Within CCSD(T)//ωB97X-D3(BJ), the gas-phase ion-pair formation e⁻ + Se(iPr)2 → Se(iPr)⁻ + iPr⁺ + e⁻ (remark: not checked against measurements) is found to have an E_th (thermochemical, 0 K) of 8.12 eV.
the gas-phase dissociative ionization e⁻ + Al(nPr)Cl → Al(nPr)⁺ + Cl + 2 e⁻ was studied in CCSD(T)//ωB97X-D3(BJ) (remark: not checked against measurements), where its E_th (thermochemical, 0 K) equals 11.07 eV.
Within ωB97M-V//ωB97X-D3(BJ), the dissociative attachment of a free electron to GeHBr₃ (gas phase, products GeBr₃⁻ and H) (remark: not checked against measurements) is found to have an E_th (thermochemical, 0 K) of -0.74 eV.
Within B2GP-PLYP-D3(BJ)//ωB97X-D3(BJ), the gas-phase dissociative ionization e⁻ + Si(NMe2)(OMe)2 → Si(OMe)2 + NMe2⁺ + 2 e⁻ (remark: not checked against measurements; a ground state's spin is unsure; the ion is taken intact, though it has a lower isomer) is found to have an E_th (thermochemical, 0 K) of 10.77 eV.
the gas-phase dissociative ionization e⁻ + CF3CH2I → CF3⁺ + CH2I + 2 e⁻ (parent molecule: 1,1,1-trifluoro-2-iodoethane) was studied in B2GP-PLYP-D3(BJ)//ωB97X-D3(BJ) (remark: this method's mean absolute error is over its lab check's limit), where its E_th (thermochemical, 0 K) equals 13.09 eV.
Within ωB97M-V//ωB97X-D3(BJ), the gas-phase ion-pair formation e⁻ + Ta(O)H2 → TaH2⁺ + O⁻ + e⁻ (remark: not checked against measurements) is found to have an E_th (thermochemical, 0 K) of 14.28 eV.
Within ωB97M-V//ωB97X-D3(BJ), the gas-phase ion-pair formation e⁻ + GaOI → GaI⁺ + O⁻ + e⁻ (remark: not checked against measurements; unsure, as CCSD(T) disagrees) is found to have an E_th (thermochemical, 0 K) of 10.66 eV.
the gas-phase DI process e⁻ + Ir(CO)₃ → 2e⁻ + Ir(CO)₂⁺ + CO was studied in CCSD(T)//ωB97X-D3(BJ) (remark: not checked against measurements; a ground state's spin is unsure), where its E_th (thermochemical, 0 K) equals 9.76 eV.
Within B2GP-PLYP-D3(BJ)//ωB97X-D3(BJ), the EI fragmentation PtBr₂(CO) + e⁻ → [CO]⁺ + PtBr₂ + 2e⁻ (gas phase) (remark: not checked against measurements) is found to have an E_th (thermochemical, 0 K) of 15.90 eV.
the gas-phase dissociative electron attachment e⁻ + SiO(OH) → Si(OH)⁻ + O was studied in PBE0-D3(BJ)//ωB97X-D3(BJ) (remark: not checked against measurements), where its E_th (thermochemical, 0 K) equals 5.07 eV.
Within r2SCAN-D4//ωB97X-D3(BJ), the gas-phase dissociative electron attachment e⁻ + SiMe(SH) → SiMe⁻ + SH (remark: not checked against measurements) is found to have an E_th (thermochemical, 0 K) of 2.75 eV.
Within PBE0-D3(BJ)//ωB97X-D3(BJ), the gas-phase DEA reaction SOCl + e⁻ → SCl + O⁻ (remark: not checked against measurements) is found to have an E_th (thermochemical, 0 K) of 3.43 eV.
the gas-phase dissociative ionization e⁻ + AlH(OiPr) → Al(OiPr)⁺ + H + 2 e⁻ was studied in PBE0-D3(BJ)//ωB97X-D3(BJ) (remark: not checked against measurements), where its E_th (thermochemical, 0 K) equals 9.95 eV.
Within r2SCAN-D4//ωB97X-D3(BJ), the gas-phase dissociative ionization e⁻ + Ga(SiH3) → Ga⁺ + SiH3 + 2 e⁻ (remark: not checked against measurements) is found to have an E_th (thermochemical, 0 K) of 8.30 eV.
Within r2SCAN-D4//ωB97X-D3(BJ), the gas-phase dissociative electron attachment e⁻ + Ta(NH2)2 → Ta(NH2)⁻ + NH2 (remark: not checked against measurements) is found to have an E_th (thermochemical, 0 K) of 4.07 eV.
the gas-phase dissociative electron attachment e⁻ + SnMe3(Me-amd) → SnMe3 + Me-amd⁻ (Me-amd: N,N'-dimethylacetamidinato) was studied in B2GP-PLYP-D3(BJ)//ωB97X-D3(BJ) (remark: not checked against measurements), where its E_th (thermochemical, 0 K) equals 1.51 eV.
the gas-phase ion-pair formation e⁻ + ZrCpMe → ZrCp⁺ + CH3⁻ + e⁻ was studied in B2GP-PLYP-D3(BJ)//ωB97X-D3(BJ) (remark: not checked against measurements), where its E_th (thermochemical, 0 K) equals 8.53 eV.
I⁻ formation from gaseous SiCl₂I₂ by electron-induced ion-pair dissociation, leaving SiCl₂I⁺ was studied in CCSD(T)//ωB97X-D3(BJ) (remark: not checked against measurements), where its E_th (thermochemical, 0 K) equals 7.58 eV.
Within ωB97M-V//ωB97X-D3(BJ), dissociative electron ionisation of an isolated CO₂ molecule into CO⁺, atomic oxygen and 2 outgoing electrons (remark: not checked against measurements) is found to have an E_th (thermochemical, 0 K) of 19.65 eV.
Within CCSD(T)//ωB97X-D3(BJ), the gas-phase dissociative electron attachment e⁻ + CF3Br → CF2Br⁻ + F (remark: not checked against measurements) is found to have an E_th (thermochemical, 0 K) of 2.90 eV.
the gas-phase dissociative electron attachment e⁻ + ZrCp2Me2 → ZrCp2Me⁻ + CH3 was studied in B2GP-PLYP-D3(BJ)//ωB97X-D3(BJ) (remark: not checked against measurements; a ground state's spin is unsure), where its E_th (thermochemical, 0 K) equals 2.37 eV.
Within CCSD(T)//ωB97X-D3(BJ), the gas-phase dissociative ionization e⁻ + ZnEt(nPr) → ZnEt⁺ + nPr + 2 e⁻ (remark: not checked against measurements) is found to have an E_th (thermochemical, 0 K) of 9.95 eV.
Within ωB97M-V//ωB97X-D3(BJ), the gas-phase dissociative electron attachment e⁻ + BCl3(OMe2) → BCl2(OMe2)⁻ (as loosely held pieces) + Cl (remark: not checked against measurements) is found to have an E_th (thermochemical, 0 K) of 2.83 eV.
the gas-phase dissociative electron attachment e⁻ + InCl2(NEtMe) → InCl(NEtMe)⁻ + Cl was studied in B2GP-PLYP-D3(BJ)//ωB97X-D3(BJ) (remark: not checked against measurements), where its E_th (thermochemical, 0 K) equals 1.14 eV.